MACE-MPA-0 (machine-learned potential) run on LiCuH₂ in R3̄m, No. 166, starting from the C2/m structure finished: formation energy = -0.16 eV per atom
r²SCAN run on FeNiB₂ in Amm2, No. 38 (remark: doubtful: it includes the strain energy of another functional's geometry) finished: formation energy = -0.26 eV per atom